First-principles data

compound  space group  functional  ΔHf [eV per atom]
Si2TaZr  P4/mmm  MACE-MPA-0 (machine-learned potential)  -0.41
C2MoV  R-3m  r²SCAN  -0.26